Ta$_2$O$_5$ (Pmmn) / PBE / min. optical phonon freq. at Γ (imag. as negative): 24.54 cm-1 / direction-averaged optical dielectric constant: 5.250 / orientationally averaged refractive index in the long-wavelength limit: 2.291; vs observed: Ta2O5 (phase not stated): electronic permittivity 4.84 (from refractive index squared), refractive index 2.28 (at 400 nm)
HgLiB$_2$C$_2$ (P$\bar{3}$m1) / MACE-MPA-0 (machine-learned potential) (remark: doubtful: it relaxed to a cell whose proportions differ from the given one's by over 8%; without LO-TO splitting) / highest optical phonon frequency at Γ: 735 cm-1